First-principles data

HSE06 predicts that Ca on Al's site next to Hf on Al's site in wurtzite AlN in P63mc (charge +1, spin 1/2, about C1 symmetry, nucleus: Al with 4 N at 1.85 to 1.94 Å, 1.94 Å from the atom with the most spin) (remark: the isotropic part lacks core polarization) has an isotropic component of the aluminum-27 hyperfine interaction of -20.6 MHz and a ²⁷Al dipolar hyperfine coupling b (A_∥ = a_iso + 2b) of 0.88 MHz.

HSE06 predicts that the Ga–Hf complex (Ga(Al)–Hf(Al)) in theta-Al₂O₃ in C2/m, #12 (charge 0, spin 1/2, on the Al site with 4 O at a mean 1.77 Å and the Al site with 6 O at a mean 1.93 Å, about C1 symmetry, nucleus: Al with 6 O at 1.80 to 2.01 Å, 4.42 Å from the atom with the most spin) (remark: this charge is never the stable one; the isotropic part lacks core polarization) has an isotropic component of the aluminum-27 hyperfine interaction of 33.0 MHz and a ²⁷Al dipolar hyperfine coupling b (A_∥ = a_iso + 2b) of 1.80 MHz.